| Crystal | Symmetry | Functional | Result |
|---|---|---|---|
| rhombohedral Sc₃Fe₈Zn | #160 | DFT (r2SCAN) | atomic volume 14.2 Å³ per atom |
| monoclinic Pt₄AuP | #15 | DFT (r2SCAN) | D(EF) 0.42 per eV per atom |
| orthorhombic Zr₅Co₆Zn | #71 | DFT (r2SCAN) | mean Bader charge on zirconium atoms 1.40 e; mean Bader charge on cobalt atoms -1.15 e; mean Bader charge on zinc atoms -0.09 e |
| rhombohedral Sr₂Rh₂Cu₁₅ | #166 | DFT (r2SCAN) | ratio of absorption cross-section to particle volume for a small sphere suspended in water at wavelengths of 400 to 700 nm 18 μm²/μm³; ratio of absorption cross-section to particle volume for a small sphere suspended in water at wavelengths of 700 to 1350 nm 4.7 μm²/μm³ |
| tetragonal MoPt₁₄Cu | #123 | DFT (r2SCAN) | lightness in the CIE L*a*b* color space 89; color coordinate a* 0.00; color parameter b* 3; C*ab 3 |
| monoclinic K₂InUBr₆ | #12 | r2SCAN+U | computed lowest direct bandgap 2.28 eV; computed band gap in the presence of spin-orbit coupling 1.97 eV |
| tetragonal Er₅Tl₃ | #140 | DFT (r2SCAN) | interband contribution to ε2 at 0.5 eV 56; interband contribution to ε2 at 0.75 eV 46; interband contribution to ε2 at 1 eV 40; interband contribution to ε2 at 1.25 eV 33; interband contribution to ε2 at 1.5 eV 25; interband contribution to ε2 at 2 eV 12 |
| cubic Ni₄PtIn | #216 | DFT (r2SCAN) | mean Bader charge on nickel atoms -0.05 e; mean Bader charge on platinum atoms -0.69 e; mean Bader charge on indium atoms 0.87 e |
| trigonal BaRu(AsO₄)₂ | #147 | DFT (r2SCAN) | conduction-band density-of-states effective mass 5.2 m₀; CB effective density of states at room temperature 3e+20 cm^-3; gap to the next-higher conduction band in the same spin channel 0.32 eV; opposite-spin CB edge relative to the overall CB minimum 1.99 eV; hole effective mass 8.1 m₀; mdh* 7.7 m₀ |
| tetragonal CePt₃B | #99 | DFT (r2SCAN) | plasma frequency ωp 3.04 eV; vF,rms 3.45 ×10⁵ m/s; interconnect figure of merit ρλ 25.7 ×10⁻¹⁶ Ω m²; lowest plasma frequency ωp 2.78 eV; highest plasma frequency ωp in any direction 3.49 eV; resistivity–mean free path product along the best axis 17.8 ×10⁻¹⁶ Ω m² |
| HgPaSnI6 | P-31c | r2SCAN+rVV10 | magnetic moment per atom 0.00 μ_B/atom |
| rhombohedral MgZr₄C₃ | #166 | DFT (r2SCAN) | reflectivity (450 nm) 52 %; reflectivity (550 nm) 50 %; reflectivity (633 nm) 45 %; reflectivity (650 nm) 45 % |